Computed values

PBE run on cubic carbon (C) (space group No. 227) finished: orientationally averaged effective hole mass (harmonic average) = 0.345 m₀; vs experimental value: hole mass 1.1 m_e (diamond, 300 K)
PBE run on rock-salt NaF (space group Fm-3m), -2% uniaxial strain along [110] finished: orientationally averaged effective hole mass (harmonic average) = 2.447 m₀, energy difference ΔE with respect to the unstrained lattice = 1.119 meV atom⁻¹, longitudinal stress in uniaxial tension (+) or compression (−) = -1.458 GPa
PBEsol run on w-boron nitride (space group No. 186), +0.8% biaxial strain in the (11-20) plane finished: orientationally averaged effective hole mass (harmonic average) = 0.688 m₀, Voigt–Reuss–Hill shear modulus = 379.2 GPa, VRH Young's modulus = 845.0 GPa, energy difference ΔE with respect to the unstrained lattice = 2.353 meV atom⁻¹, average in-plane stress (tensile positive) = 8.062 GPa; vs experimental value: unstrained BN (cubic (c-BN), F-43m): shear modulus 405 GPa; unstrained BN (hexagonal, P63/mmc): Young's modulus 84 GPa (ceramic, hot-pressed, parallel direction)
WC run on orthorhombic iron diphosphide (FeP2) (space group No. 58), on the lattice of RuP2 finished: orientationally averaged effective hole mass (harmonic average) = 2.719 m₀
PBEsol run on rock-salt lead selenide (space group No. 225), +3.6% uniaxial strain along [001] (remark: doubtful: the gap is so narrow that the bands may be inverted) finished: orientationally averaged effective hole mass (harmonic average) = 0.103 m₀; vs experimental value: unstrained PbSe (halite, Fm-3m): hole mass 0.34 m_e
r²SCAN run on tetragonal InAlP2 (space group No. 115), on the lattice of GaAlP2 finished: orientationally averaged effective hole mass (harmonic average) = 0.298 m₀
PBEsol run on MgZnSe2 (space group P3m1), -1% biaxial strain in the (0001) plane finished: orientationally averaged effective hole mass (harmonic average) = 0.336 m₀, Voigt–Reuss–Hill shear modulus = 18.89 GPa, VRH Young's modulus = 51.14 GPa, C11 = 85.65 GPa, C12 = 46.66 GPa
LDA run on anatase TiO2 (space group I41/amd) finished: orientationally averaged effective hole mass (harmonic average) = 1.336 m₀; vs experimental value: hole mass 0.8 m_e (anatase)
WC run on Ruddlesden-Popper strontium orthotitanate, -3% biaxial strain in the (001) plane finished: orientationally averaged effective hole mass (harmonic average) = 1.348 m₀, energy difference ΔE with respect to the unstrained lattice = 24.54 meV atom⁻¹, average in-plane stress (tensile positive) = -10.41 GPa
LDA run on trigonal InB2N3 (space group No. 156) finished: orientationally averaged effective hole mass (harmonic average) = 0.571 m₀, Voigt–Reuss–Hill shear modulus = 122.0 GPa, VRH Young's modulus = 313.7 GPa, C11 = 361.4 GPa, C12 = 168.1 GPa
PBE run on tetragonal ScInN2 (space group No. 123) (remark: doubtful) finished: orientationally averaged effective hole mass (harmonic average) = 0.527 m₀
GFN1-xTB (tight binding) run on zinc-blende silicon carbide, +1% uniaxial strain along [001] (remark: doubtful) finished: orientationally averaged effective hole mass (harmonic average) = 0.724 m₀; vs experimental value: unstrained SiC (3C, F-43m): hole mass 0.45 m_e
LDA run on rhombohedral InAlN2 (space group No. 160) finished: orientationally averaged effective hole mass (harmonic average) = 0.372 m₀
TPSS run on zinc-blende CdSe (space group F-43m) finished: orientationally averaged effective hole mass (harmonic average) = 0.183 m₀; vs experimental value: CdSe (P63mc): hole mass 0.6 m_e
r²SCAN run on tetragonal ScAl2N3 (space group No. 119) (remark: doubtful) finished: orientationally averaged effective hole mass (harmonic average) = 1.759 m₀
PBE run on trigonal GaBP2 (space group No. 156) finished: orientationally averaged effective hole mass (harmonic average) = 0.326 m₀, Voigt–Reuss–Hill shear modulus = 79.35 GPa, VRH Young's modulus = 189.5 GPa, C11 = 204.4 GPa, C12 = 47.58 GPa
optB86b-vdW run on alpha-B (space group R-3m), -3% biaxial strain in the (0001) plane, other dimensions held finished: orientationally averaged effective hole mass (harmonic average) = 0.257 m₀, energy difference ΔE with respect to the unstrained lattice = 25.29 meV atom⁻¹, average in-plane stress (tensile positive) = -19.76 GPa; vs experimental value: unstrained B (β-rhombohedral, R-3m): hole mass 1.8 m_e
PBE run on tetragonal AlIn2P2As (space group No. 119) finished: orientationally averaged effective hole mass (harmonic average) = 0.146 m₀
PBEsol run on wurtzite aluminum nitride (space group No. 186), +1.5% biaxial strain in the (0001) plane finished: orientationally averaged effective hole mass (harmonic average) = 0.637 m₀, Voigt–Reuss–Hill shear modulus = 116.8 GPa, VRH Young's modulus = 289.4 GPa, C11 = 353.9 GPa, C12 = 116.3 GPa; vs experimental value: unstrained AlN (P63mc): shear modulus 127 GPa (ceramic, hot pressed, 1% porosity), Young's modulus 308 GPa (ceramic, 298 K, dense), C11 410 GPa, C12 149 GPa
PBE run on cubic CsK3I4 (space group No. 221) finished: orientationally averaged effective hole mass (harmonic average) = 1.127 m₀, Voigt–Reuss–Hill shear modulus = 5.03 GPa, VRH Young's modulus = 12.90 GPa, highest Γ-point phonon frequency of the simulation cell = 88.84 cm-1, ΔE_mix vs. Fm-3m KI and Fm-3m CsI = 23.50 meV atom⁻¹, polycrystalline Poisson's ratio ν (Hill average) = 0.282
mBJ run on beta-strontium cyanamide (space group No. 166), -0.8% biaxial strain in the (0001) plane finished: orientationally averaged effective hole mass (harmonic average) = 1.039 m₀
GLLB-SC run on PbSb2O6 (space group P-31m), +2% biaxial strain in the (0001) plane finished: orientationally averaged effective hole mass (harmonic average) = 0.800 m₀
PBE run on trigonal GaAl3As4 (space group No. 156) finished: orientationally averaged effective hole mass (harmonic average) = 0.189 m₀
rev-vdW-DF2 run on trigonal Rb2Sb2Al2O7 (space group No. 164) (remark: doubtful) finished: orientationally averaged effective hole mass (harmonic average) = 3.943 m₀